[PBE0-D3(BJ)/SMD//B3LYP-D4 with no outer waters] F⁻ coordination to aqueous [SnF4(H2O)2] forming [SnF5(H2O)]⁻ with loss of H2O (remark: the same calculation in ωB97M-V/SMD missed its lab check; the method's mean absolute error on like measurements is 8.8 log units): log10 of the stability constant at 25 °C = 20.8
[ωB97M-V/SMD//B3LYP-D4] fifth transition state in the aqueous cleavage of the Si-O bond of Si(NH2)2(OH)-OSiH3 (a cluster model of silicon oxynitride) by H3PO4, 3 further explicit waters, etchant at 1 mol/L, associative path; at this point: Si-O breaks: Wiberg bond index of the Si–O bond to the leaving group = 0.09, IAO net charge q(Si) of the central atom = 1.82 e, leaving O atom charge (IAO) = -0.90 e
[HSE06] interstitial O in a heterostructure of amorphous ZrO2 between TiN(001) electrodes, 1.9 Å from the electrode's outer plane at interface 1, 8.6×10¹³ per cm² (remark: one site in one model; includes another atom's leaving its site; includes a wider rearrangement of the stack; the oxide holds a little charge at the Fermi level; only its sign was checked against measurements): change in the barrier to electrons at the gate electrode (positive when the effective work function goes up) = 0.08 eV
[LDA] wurtzite Al0.67Sc0.33N co-doped with Ca (8.33% of cation sites) and Hf (8.33% of cation sites), stress-free, one quasi-random Al24Sc16Hf4Ca4N48 cell, single domain (remark: not checked against measurements; functionals disagree widely): piezoelectric constant e33 = 4.54 C/m²
[PBEsol (partly with r²SCAN force constants) + T-matrix and Boltzmann transport] ZnInGaO4 (R3m), phosphorus dopant on a gallium site, ordered model, charge +2, no free-carrier scattering, 1e20 defects/cm³ (remark: the same calculation in r2SCAN missed its lab check on dopants that give free carriers; the real, disordered material conducts heat much less well): average mass-only phonon-defect scattering rate at 0.5 THz = 0.0019 ns⁻¹, average mass-only phonon-defect scattering rate at 1 THz = 0.028 ns⁻¹, average mass-only phonon-defect scattering rate at 1.5 THz = 0.14 ns⁻¹, average mass-only phonon-defect scattering rate at 2 THz = 0.40 ns⁻¹, average mass-only phonon-defect scattering rate at 3 THz = 0.91 ns⁻¹, average mass-only phonon-defect scattering rate at 4 THz = 3.7 ns⁻¹
[optB88-vdW//rev-vdW-DF2] the reaction CH3C(O)NCH* + O* → CH3C(O)NC* + OH* on Co(0001) (remark: the same calculation in rev-vdW-DF2 missed its lab check; a lower path, on which other bonds change too, may exist): activation energy relative to the separately adsorbed reactants = 1.49 eV
[transition-state theory on rev-vdW-DF2//r²SCAN+rVV10] bare Mo(110), bis(acetylacetonato)dioxomolybdenum adsorbed on a full inhibitor layer of aniline (bound by aniline → C6H6N* + ½ H2; 2.6 per nm²), 1.54 nm² cell, gas at 10 Pa (remark: not checked against measurements; with estimated vibrations): log₁₀ of the equilibrium fractional surface coverage of the undissociated molecule at 250 °C, reactions excluded = -5.7
[BEEF-vdW on rescaled rev-vdW-DF2 geometries] Ti in place of one Pt atom 2.3 Å below the Pt(111) surface (remark: the same calculation in rev-vdW-DF2 missed its lab check on pure metals): substitutional energy of Ti at the Pt site (μ_Ti and μ_Pt from the pure solids) = -4.03 eV, energy of segregation from the corresponding site 4.6 Å deep to this site (negative if favorable) = -0.22 eV
[DD-PBE0 on r²SCAN geometries] an extra La atom in organosilicate glass (SiCOH) with one methyl group to each Si, charge +1, Fermi level at mid-gap, mean over cells' lowest sites (remark: not checked against measurements; the glass is a bond-switching model): solution energy referenced to the isolated La atom = -4.43 eV
[PBEsol] interstitial O in a stack of amorphous Al2O3 between TiN(001) electrodes with 5.2 more O per nm², 3.2 Å inside the electrode from interface 1, 8.6×10¹³ per cm² (remark: one site in one model; only its sign was checked against measurements): change in the barrier to electrons at the gate electrode (positive when the effective work function goes up) = -0.05 eV
[optB88-vdW//rev-vdW-DF2] acac* + NH3* → Hacac* + NH2* on Rh(111), Hacac: acetylacetone (enol), acac: acetylacetonate (remark: not checked against measurements): reaction energy with each species adsorbed separately = 0.29 eV
[r²SCAN+rVV10] clean TiN(100) surface, reaction [C6H5N]H* + TiCl4 → [C6H5N]TiCl3* + HCl at a full inhibitor layer of aniline (bound by aniline → C6H6N* + ½ H2; 4.5 per nm²), less one molecule per cell,, 1.78 nm² cell (remark: not checked against measurements): ΔEr for non-interacting reactants going to non-interacting products = -1.23 eV
[r²SCAN-D4//ωB97X-D3(BJ)] the gas-phase dissociative electron attachment e⁻ + MoCl5(NHtBu) → MoCl5⁻ + NHtBu (remark: not checked against measurements; the neutral has a lower form): 0 K thermochemical threshold energy = -2.39 eV
[optB88-vdW on rev-vdW-DF2 geometries] unmodified ZrO2(-111) in the monoclinic phase, ordered monolayer of the thiol C10H5F17S (R-SH → RS* + H*, R = 1H,1H,2H,2H-perfluorodecyl, H* on a surface anion) (remark: this kind of calculation missed its lab check; at one density or more, protons moved, so the layer isn't quite the equation's product): most favorable packing density by energy per molecule (2.25 or 3.38) = 2.25 molecules/nm²
[r²SCAN on r²SCAN+rVV10 geometries] substitutional Sc on the Al site with a paired N vacancy at the 180° domain boundary on the (11-20) plane in wurtzite AlN, the armchair inversion boundary, charge +1, defect at (0.333, 0.667, 0) and (-0.333, 0.333, 0) of the non-polar parent's cell, one defect per 107 Å² of wall (remark: not checked against measurements; uncorrected for its images' field, which can attract the wall): binding energy of the defect to the domain wall, positive for attraction = 0.279 eV, magnitude of the defect energy difference between the two domains = 0.000 eV
[r2SCAN] CoSi2 (Fm-3m), Na migration by the vacancy mechanism, on Si's site, paired with a vacancy of Si: Bader charge on Na in the most stable configuration = 0.82 e, Na magnetic moment in the lowest-energy configuration = 0.0 Bohr magnetons, ground-state relaxation volume = -0.3 Å³, minimum Na-Si distance in the ground state = 3.02 Å, minimum Na-Co distance in the ground state = 3.19 Å